Computed values

## zinc-blende gallium monophosphide, gallium vacancy, charge -1, spin 1, about C3v symmetry, nucleus: Ga with 4 P at 2.36 to 2.37 Å, 4.58 Å from the atom with the most spin, mean of 6 alike
DFT-HSE06 results
remark: the isotropic part lacks core polarization
⁶⁹Ga isotropic hyperfine coupling: -4.29 MHz
axial hyperfine coupling constant b of ⁶⁹Ga (with A∥ = a + 2b): -0.12 MHz

## InGaZnO₄ (amorphous, 6.9 surface OH per nm²), O atom (bonded to H and C, and to Ga of the surface; donating an H bond to O) of intact adsorbed iPrOH, coverage 0.86 × 10¹⁴ cm⁻²
r²SCAN+rVV10 results
remark: one small patch, and a learned potential made the glass; the surface is metastable, as it has a lower form
bond length d(O-H): 0.99 angstrom
bond length d(O-C): 1.45 angstrom
O–Ga bond length to the surface: 2.11 angstrom
H-to-acceptor separation in the H bond donated to oxygen: 1.65 angstrom
Δz above the uppermost heavy atom of the adsorbate-free surface: -0.2 angstrom